DFT results

MACE-MPA-0 (machine-learned potential) run on Re4FeSi3 [I4/mcm] finished: compression modulus = 331 GPa
GGA-PBEsol run on tetragonal ordered Ba0.5Ca0.5NiSi [No. 99], copper at the nickel position, 1-in-8 replacement finished: N(E) within ~0.4 eV of E_F = 0.692 states/eV per atom
r2SCAN+D3(BJ) run on trigonal ZrTi2Sn2S10 [No. 156] finished: unit-cell edge length a = 3.571 Å, cell length c = 29.13 Å
HISS+SOC run on monoclinic BaPt2GeBi [No. 11] finished: calculated band gap = 0.00 eV